Simulation summary

HSE06 with spin-orbit coupling gives stannite-type Cu2ZnSiS4 an excess of the least direct gap over the band gap by HSE06 with spin-orbit coupling of 0.00 eV and a narrowing of HSE06's band gap by spin-orbit coupling of 0.01 eV. r2SCAN predicts that orthorhombic Ga2GeO5 (Pnma) has a density of 5.10 g/cm³, an energy above competing phases of 33 meV/atom and a cohesive energy of 4.92 eV/atom. As measured, Ga2GeO5 (Pnnm) has a density of 4.98 g/cm³.